Simulation summary

## MgZnO₂ (Pmc21) with Ce replacing 6.25% of the Zn atoms, i.e. 1.3×10²¹ Ce atoms per cm³, ordered alloy, periodically repeated neutral dopants, lattice constants fixed at the undoped r2SCAN values, no SOC
TASK on r2SCAN geometries results
remark: not checked against measurements
majority-channel Ce d-level centroid in the conduction band, E − E_VBM: 7.01 eV
bottom of the Ce d level in the majority-spin channel of the conduction band, relative to the valence band maximum: 6.80 eV
top of the spin-majority Ce d-derived band in the CB, measured from the VBM: 7.26 eV
percent occupancy of the majority-spin Ce d resonant level in the conduction band: 0.0 %
percentage of the majority-spin Ce d level in the conduction band residing on Ce: 61 %